Calculated properties

[HISS + one-dimensional multiphonon theory with HSE06 coupling] A-type La2O3, substitutional Cr on the La site (CrLa), total spin moment of 2 μB in the +1 charge state and 3 μB in the 0 charge state (remark: the host also self-traps holes; such values missed their lab check badly, and real capture can be far faster): direct multiphonon capture cross-section at 300 K (hole capture at charge 0) = 5.2e-19 cm²
[r²SCAN + one-dimensional multiphonon theory with HSE06 coupling] cubic Y2O3, substitutional F on the O site (FO), total magnetic moment 1 μB for q = 0 and 0 μB for q = -1, metastable configuration at q = -1 (remark: a lower electronic state was found; one charge would lose its carrier to a band; such values missed their lab check badly, and real capture can be far faster): direct multiphonon capture cross-section at 300 K (electron capture at charge 0) = 1e-17 cm²
[HISS + one-dimensional multiphonon theory with HSE06 coupling] GaAs, vacancy–N complex (VAs–NAs), total spin moment of 0 μB in the +3 charge state and 1 μB in the +2 charge state (remark: one charge is never the lowest (negative U); depends on where the coupling is taken; such values missed their lab check badly, and real capture can be far faster): direct multiphonon capture cross-section at 300 K (hole capture at charge +2) = 1.4e-17 cm²
[DD-r²SCAN + one-dimensional multiphonon theory with HSE06 coupling] wurtzite ZnO [P63mc], Bi on Zn's site, net spin 0 μB at charge +3 and 1 μB at charge +2 (remark: one vibration describes it poorly; other routes probably dominate; such values missed their lab check badly, and real capture can be far faster): direct multiphonon capture cross-section at 300 K (electron capture at charge +3) = 2.5e-23 cm²
[HSE06 + one-dimensional multiphonon theory] AlN, vacancy–Ga complex (VN–GaAl), total spin moment of 1 μB in the +2 charge state and 0 μB in the +1 charge state (remark: other routes probably dominate; such values missed their lab check badly, and real capture can be far faster): direct multiphonon capture cross-section at 300 K (hole capture at charge +1) = 2.8e-20 cm², direct multiphonon capture cross-section at 150 K (hole capture at charge +1) = 3.9e-21 cm², direct multiphonon capture cross-section at 450 K (hole capture at charge +1) = 6.4e-20 cm², direct multiphonon capture coefficient at 300 K (hole capture at charge +1) = 2.6e-13 cm³/s, activation energy of the capture cross-section near 300 K (hole capture at charge +1) = 0.06 eV
[HSE06 + one-dimensional multiphonon theory] wurtzite GaN [P63mc], Sn on Ga's site next to interstitial H, net spin 0 μB at charge +2 and 1 μB at charge +1, in a metastable form at charge +2 (remark: one charge is never the lowest (negative U); the pair isn't bound at some charges; one vibration describes it poorly; such values missed their lab check badly, and real capture can be far faster): direct multiphonon capture cross-section at 300 K (hole capture at charge +1) = 1.4e-22 cm², direct multiphonon capture cross-section at 150 K (hole capture at charge +1) = 1.5e-23 cm², direct multiphonon capture cross-section at 450 K (hole capture at charge +1) = 7.4e-22 cm², direct multiphonon capture coefficient at 300 K (hole capture at charge +1) = 1.4e-15 cm³/s, activation energy of the capture cross-section near 300 K (hole capture at charge +1) = 0.10 eV
[HISS + one-dimensional multiphonon theory with HSE06 coupling] AlAs, As monovacancy (VAs), total spin moment of 1 μB in the 0 charge state and 0 μB in the -1 charge state (remark: one charge is never the lowest (negative U); other routes probably dominate; such values missed their lab check badly, and real capture can be far faster): direct multiphonon capture cross-section at 300 K (electron capture at charge 0) = 8e-20 cm²
[HISS + one-dimensional multiphonon theory with HSE06 coupling] zinc-blende GaP [F-43m], Ir on Ga's site, net spin 3 μB at charge -1 and 2 μB at charge -2 (remark: the spin is unsure; from an extrapolated curve; such values missed their lab check badly, and real capture can be far faster): direct multiphonon capture cross-section at 300 K (electron capture at charge -1) = 5.9e-17 cm²
[HSE06 + one-dimensional multiphonon theory] anatase (TiO2), substitutional Al on the Ti site (AlTi), total spin moment of 1 μB in the 0 charge state and 0 μB in the -1 charge state (remark: the same atoms are lower as another defect; other routes probably dominate; such values missed their lab check badly, and real capture can be far faster): direct multiphonon capture cross-section at 300 K (electron capture at charge 0) = 5.2e-21 cm², direct multiphonon capture cross-section at 150 K (electron capture at charge 0) = 1.8e-21 cm², direct multiphonon capture cross-section at 450 K (electron capture at charge 0) = 1.6e-20 cm², direct multiphonon capture coefficient at 300 K (electron capture at charge 0) = 6.5e-14 cm³/s, activation energy of the capture cross-section near 300 K (electron capture at charge 0) = 0.06 eV
[HSE06 + one-dimensional multiphonon theory] α-Al2O3, interstitial Ni (Ni(i)), total spin moment of 0 μB in the 0 charge state and 1 μB in the -1 charge state (remark: one charge is never the lowest (negative U); from an extrapolated curve; such values missed their lab check badly, and real capture can be far faster): direct multiphonon capture cross-section at 300 K (electron capture at charge 0) = 1.9e-18 cm², direct multiphonon capture cross-section at 150 K (electron capture at charge 0) = 1.1e-21 cm², direct multiphonon capture cross-section at 450 K (electron capture at charge 0) = 4.5e-17 cm², direct multiphonon capture coefficient at 300 K (electron capture at charge 0) = 3.6e-11 cm³/s, activation energy of the capture cross-section near 300 K (electron capture at charge 0) = 0.23 eV
[HSE06 + one-dimensional multiphonon theory] Si, N–C complex (N(i)–C(Si)), total spin moment of 1 μB in the 0 charge state and 0 μB in the -1 charge state (remark: such values missed their lab check badly, and real capture can be far faster): direct multiphonon capture cross-section at 300 K (electron capture at charge 0) = 3.5e-14 cm², direct multiphonon capture cross-section at 150 K (electron capture at charge 0) = 6.1e-14 cm², direct multiphonon capture cross-section at 450 K (electron capture at charge 0) = 2.4e-14 cm², direct multiphonon capture coefficient at 300 K (electron capture at charge 0) = 7.2e-07 cm³/s, activation energy of the capture cross-section near 300 K (electron capture at charge 0) = -0.02 eV
[HSE06 + one-dimensional multiphonon theory] beta-Si3N4 [P63/m], Si–Al complex (SiN–AlSi), nitrogen site having 3 silicon neighbours, mean distance 1.73 Å, excess of spin-up over spin-down worth 0 μB at charge 0 and 1 μB at charge -1, charge -1 relaxed to a metastable form (remark: one charge is never the lowest (negative U); the pair isn't bound at some charges; near or past the s-wave limit, so it only shows fast capture; such values missed their lab check badly, and real capture can be far faster): direct multiphonon capture cross-section at 300 K (electron capture at charge 0) = 6.2e-14 cm², direct multiphonon capture cross-section at 150 K (electron capture at charge 0) = 8.7e-14 cm², direct multiphonon capture cross-section at 450 K (electron capture at charge 0) = 5e-14 cm², direct multiphonon capture coefficient at 300 K (electron capture at charge 0) = 8.5e-07 cm³/s, activation energy of the capture cross-section near 300 K (electron capture at charge 0) = -0.01 eV
[DD-r²SCAN + one-dimensional multiphonon theory with HSE06 coupling] monoclinic HfO2 [P21/c], Al on Hf's site next to a vacancy of O, on the O site with 3 Hf neighbours at a mean 2.08 Å, net spin 1 μB at charge 0 and 0 μB at charge -1, in a metastable form at charge -1 (remark: such values missed their lab check badly, and real capture can be far faster): direct multiphonon capture cross-section at 300 K (electron capture at charge 0) = 3.6e-15 cm²
[HSE06 + one-dimensional multiphonon theory] 4H-SiC [P63mc], vacancy–S complex (VC–SC), h-site C next to h-site C, N↑ − N↓ equivalent to 1 μB with defect charge +1 and 0 μB with defect charge 0 (remark: other routes probably dominate; such values missed their lab check badly, and real capture can be far faster): direct multiphonon capture cross-section at 300 K (electron capture at charge +1) = 1.8e-17 cm², direct multiphonon capture cross-section at 150 K (electron capture at charge +1) = 1.4e-17 cm², direct multiphonon capture cross-section at 450 K (electron capture at charge +1) = 3.5e-17 cm², direct multiphonon capture coefficient at 300 K (electron capture at charge +1) = 3.6e-10 cm³/s, activation energy of the capture cross-section near 300 K (electron capture at charge +1) = 0.03 eV, direct multiphonon capture cross-section at 300 K (hole capture at charge 0) = 3.6e-20 cm²
[HISS + one-dimensional multiphonon theory with HSE06 coupling] quartz (SiO2) [P3221], Na–Ge complex (Na(i)–Ge(Si)), total magnetic moment 1 μB for q = 0 and 0 μB for q = -1, metastable configuration at q = -1 (remark: one charge is never the lowest (negative U); such values missed their lab check badly, and real capture can be far faster): direct multiphonon capture cross-section at 300 K (electron capture at charge 0) = 1e-14 cm²
[HSE06 + one-dimensional multiphonon theory] cubic diamond (C), substitutional Zn atom (ZnC), total spin moment of 3 μB in the +1 charge state and 2 μB in the 0 charge state (remark: the spin is unsure; other routes probably dominate; such values missed their lab check badly, and real capture can be far faster): direct multiphonon capture cross-section at 300 K (hole capture at charge 0) = 1.1e-19 cm², direct multiphonon capture cross-section at 150 K (hole capture at charge 0) = 9.2e-20 cm², direct multiphonon capture cross-section at 450 K (hole capture at charge 0) = 2e-19 cm², direct multiphonon capture coefficient at 300 K (hole capture at charge 0) = 1.6e-12 cm³/s, activation energy of the capture cross-section near 300 K (hole capture at charge 0) = 0.03 eV
[HISS + one-dimensional multiphonon theory with HSE06 coupling] sinoite (Si2N2O), substitutional Sc on the Si site (ScSi), total spin moment of 1 μB in the 0 charge state and 0 μB in the -1 charge state (remark: from an extrapolated curve; near or past the s-wave limit, so it only shows fast capture; such values missed their lab check badly, and real capture can be far faster): direct multiphonon capture cross-section at 300 K (hole capture at charge -1) = 1.8e-12 cm²
[HSE06 + one-dimensional multiphonon theory] bixbyite In2O3 [Ia-3], vacancy–N complex (VIn–NO), indium site having 6 oxygen neighbours, mean distance 2.19 Å, excess of spin-up over spin-down worth 1 μB at charge +1 and 2 μB at charge 0, charge +1 relaxed to a metastable form (remark: one charge is never the lowest (negative U); other routes probably dominate; such values missed their lab check badly, and real capture can be far faster): direct multiphonon capture cross-section at 300 K (electron capture at charge +1) = 3.9e-17 cm², direct multiphonon capture cross-section at 150 K (electron capture at charge +1) = 8.1e-18 cm², direct multiphonon capture cross-section at 450 K (electron capture at charge +1) = 6.8e-17 cm², direct multiphonon capture coefficient at 300 K (electron capture at charge +1) = 9.7e-10 cm³/s, activation energy of the capture cross-section near 300 K (electron capture at charge +1) = 0.05 eV
[r²SCAN + one-dimensional multiphonon theory with HSE06 coupling] monoclinic Ga2O3, vacancy–Sn complex (VO–SnGa), 4 O around the Ga site (mean 1.84 Å) and 3 Ga around the O site (mean 1.91 Å), M = 1 μ_B for charge +2, 0 μ_B for charge +1, charge +2 in its metastable form (remark: one charge is never the lowest (negative U); the pair isn't bound at some charges; the host also self-traps holes; the repulsion is overstated; such values missed their lab check badly, and real capture can be far faster): direct multiphonon capture cross-section at 300 K (hole capture at charge +1) = 1.8e-21 cm²
[DD-r²SCAN + one-dimensional multiphonon theory with HSE06 coupling] ordered Hf0.5Zr0.5O2 [Pc], O self-interstitial (O(i)), total spin moment of 1 μB in the -1 charge state and 0 μB in the -2 charge state (remark: one charge is never the lowest (negative U); the host also self-traps holes; from an extrapolated curve; near or past the s-wave limit, so it only shows fast capture; depends on where the coupling is taken; such values missed their lab check badly, and real capture can be far faster): direct multiphonon capture cross-section at 300 K (hole capture at charge -2) = 1.3e-14 cm²
[HSE06 + one-dimensional multiphonon theory] alpha-CaF2, substitutional La on the Ca site (LaCa), total spin moment of 0 μB in the -1 charge state and 1 μB in the -2 charge state (remark: a lower electronic state was found; such values missed their lab check badly, and real capture can be far faster): direct multiphonon capture cross-section at 300 K (electron capture at charge -1) = 1.3e-24 cm², direct multiphonon capture cross-section at 450 K (electron capture at charge -1) = 3.3e-23 cm², direct multiphonon capture coefficient at 300 K (electron capture at charge -1) = 2.1e-17 cm³/s
[HISS + one-dimensional multiphonon theory with HSE06 coupling] InGaZnO4 [P2/m], O–Al complex (O(i)–Al(Zn)), cation-ordered cell, M = 1 μB at charge 0, M = 0 μB at charge -1 (remark: one charge is never the lowest (negative U); depends on where the coupling is taken; such values missed their lab check badly, and real capture can be far faster): direct multiphonon capture cross-section at 300 K (electron capture at charge 0) = 3.3e-16 cm²
[HSE06 + one-dimensional multiphonon theory] ZrSiO4 [I41/amd], Y on Zr's site, net spin 2 μB at charge +1 and 1 μB at charge 0 (remark: from an extrapolated curve; such values missed their lab check badly, and real capture can be far faster): direct multiphonon capture cross-section at 300 K (hole capture at charge 0) = 8.8e-17 cm², direct multiphonon capture cross-section at 150 K (hole capture at charge 0) = 2.9e-18 cm², direct multiphonon capture cross-section at 450 K (hole capture at charge 0) = 4.3e-16 cm², direct multiphonon capture coefficient at 300 K (hole capture at charge 0) = 5.3e-10 cm³/s, activation energy of the capture cross-section near 300 K (hole capture at charge 0) = 0.11 eV
[HISS + one-dimensional multiphonon theory with HSE06 coupling] tetragonal SrTiO3 [I4/mcm], Os on Ti's site, net spin 2 μB at charge +2 and 3 μB at charge +1 (remark: depends on the cell's size; may include a distortion of the host itself; from an extrapolated curve; such values missed their lab check badly, and real capture can be far faster): direct multiphonon capture cross-section at 300 K (hole capture at charge +1) = 6.4e-17 cm²
[HISS + one-dimensional multiphonon theory with HSE06 coupling] rutile SnO2 [P42/mnm], substitutional C on the O site (CO), magnetic moment 0 μB in charge state +4 and 1 μB in charge state +3, metastable configuration in charge states +4 and +3 (remark: it has rearranged away from the named sites; one charge is never the lowest (negative U); the same atoms are lower as another defect; an unsure charge correction; from an extrapolated curve; such values missed their lab check badly, and real capture can be far faster): direct multiphonon capture cross-section at 300 K (electron capture at charge +4) = 1.3e-13 cm²
[r²SCAN + one-dimensional multiphonon theory with HSE06 coupling] monoclinic ZrO2 [P21/c], substitutional As on the O site (AsO), oxygen site having 4 zirconium neighbours, mean distance 2.21 Å, excess of spin-up over spin-down worth 0 μB at charge +5 and 1 μB at charge +4, charge +5 relaxed to a metastable form (remark: it has rearranged away from the named sites; one charge is never the lowest (negative U); an unsure charge correction; the carrier changes its orbital on the way; from an extrapolated curve; other routes probably dominate; near or past the s-wave limit, so it only shows fast capture; such values missed their lab check badly, and real capture can be far faster): direct multiphonon capture cross-section at 300 K (electron capture at charge +5) = 1.3e-13 cm²
[DD-r²SCAN + one-dimensional multiphonon theory with HSE06 coupling] MgO, substitutional Mn on the Mg site (MnMg), total spin moment of 4 μB in the +1 charge state and 5 μB in the 0 charge state (remark: from an extrapolated curve; other routes probably dominate; such values missed their lab check badly, and real capture can be far faster): direct multiphonon capture cross-section at 300 K (hole capture at charge 0) = 1.8e-23 cm²
[r²SCAN + one-dimensional multiphonon theory with HSE06 coupling] Ge, P–P complex (PGe–PGe), total spin moment of 0 μB in the +2 charge state and 1 μB in the +1 charge state (remark: the pair isn't bound at some charges; one charge would lose its carrier to a band; the carrier changes its orbital on the way; from an extrapolated curve; near or past the s-wave limit, so it only shows fast capture; such values missed their lab check badly, and real capture can be far faster): direct multiphonon capture cross-section at 300 K (electron capture at charge +2) = 2e-13 cm²